First-principles data

Compound & Symmetry & Case & Functional & Remark & Result \\
\hline
Al$_{2}$Pt$_{5}$Y & I4/mmm & (114) slab & r2SCAN & - & work function 4.7 eV \\
ordered Mg$_{0.2}$Zn$_{0.8}$Te & I$\bar{4}$ & temperature: 300 & r2SCAN+rVV10 & - & κ$_{L}$ along c at room temperature (r2SCAN-BTE) 13.96 W m⁻¹ K⁻¹ \\
Al$_{6}$PtGd$_{2}$Si$_{4}$ & R$\bar{3}$m & (10$\bar{1}$7) slab & r2SCAN & - & E$_{surf}$ 1.0 J m⁻² \\
ordered CdGe$_{0.5}$Si$_{0.5}$P$_{2}$ & I$\bar{4}$ & temperature: 900, bands: hse06, carriers: holes, doping: 19 & strained cells' levels (r2SCAN, without spin-orbit coupling) & - & deformation potential E$_{def}$ of the valence band 1.0 eV \\
hexagonal La$_{2}$O$_{2}$S & - & - & r2SCAN & - & max. principal κ$_{L}$ (300 K, BTE, r2SCAN) 11.72 W m⁻¹ K⁻¹ \\
Ti$_{2}$ZrGe & Cmcm & - & PBEsol & - & volumetric mass density 6.18 g/cm³; E$_{compound}$ − E$_{competing}$ phases 7 meV per atom; N(E$_{F}$) 0.65 per eV per atom \\
In$_{3}$Mg$_{2}$Y & Cmmm & - & linear response in r2SCAN & - & electron-phonon coupling constant 0.35 \\
Ni$_{2}$Tb$_{5}$Sb & I4/mcm & - & r2SCAN+rVV10 & 4f levels left out & calculated E$_{gap}$ 0.0 eV \\